Simulation summary

AcBi2 (space group C2/m) was studied in r²SCAN+rVV10, where its theoretical density equals 10.02 g/cm³, its energy above the convex hull of competing phases equals 7 meV atom⁻¹, its cohesive energy E$_{c}$ equals 3.83 eV/atom and its density of states at the Fermi energy equals 0.38 per eV per atom.
Within r2SCAN meta-GGA, BeAs2O6 (space group P42/mnm) is found to have a theoretical density of 5.53 g/cm³, an energy above the convex hull of competing phases of 81 meV atom⁻¹ and a cohesive energy E$_{c}$ of 4.50 eV/atom.